Computed values

| Formula | Space group | Theory | Result |
|---|---|---|---|
| rubidium gold phosphide (RbAuP) | Cmce | DFT-HSE06 | calculated E<sub>g</sub> 1.28 eV |
| Ba4SbN | C2/c | r2SCAN+rVV10 | average Bader volume per Ba atom 47.7 Å^3; average Bader volume per Sb atom 61.5 Å^3; average Bader volume per N atom 24.3 Å^3 |
| lanthanum palladium silver germanide (La<sub>2</sub>Pd<sub>3</sub>AgGe<sub>4</sub>) | P-4m2 | DFT-r2SCAN | B<sub>0</sub> 110 GPa |
| lanthanum nickel gallium germanide (La<sub>4</sub>Ni<sub>2</sub>GaGe<sub>4</sub>) | C2/m | DFT-r2SCAN | modulus of the gallium nuclear quadrupole coupling e²Qq/h 32.3 MHz; highest zero-field quadrupole resonance frequency of the Ga nuclei 16.5 MHz |